Computed values

SevenNet-0 (machine-learned potential) gives tetragonal WAl4 (space group No. 87) (+2.4% equibiaxial strain in (100)) a strain energy of 3.269 meV per atom and an average in-plane normal stress (+ tensile, − compressive) of 1.304 GPa. PET-OMAD-S (machine-learned potential) predicts that monoclinic HfWO5 (space group No. 6) (ε = +2.4% along [001], all other strain components zero) has a strain energy of 4.694 meV per atom and a σ (uniaxial, tension positive) of 4.429 GPa.